DFT results

Formula	System	Functional	Remark	Result
Al(CH3)3* → Al(CH3)2* + CH3* elementary step on rhodium (111) with 1.3 acac ligands per square nanometre	1.57 nm² cell, acac: acetylacetonate	optB88-vdW//rev-vdW-DF2	the same calculation in rev-vdW-DF2 missed its lab check on clean surfaces' barriers; the top lies below the separated reactants or products	energy barrier for the surface reaction from the adsorbed initial state -0.03 eV; transition-state energy relative to the gas-phase reactant -2.17 eV
the reaction O2* → 2 O* on Ir(111) precovered with 1.2 (Cp) per nm²	1.61 nm² cell	rev-vdW-DF2	this method missed its lab check on clean surfaces' barriers	energy barrier for the surface reaction from the adsorbed initial state 0.10 eV; reverse activation energy relative to the separately adsorbed products 2.38 eV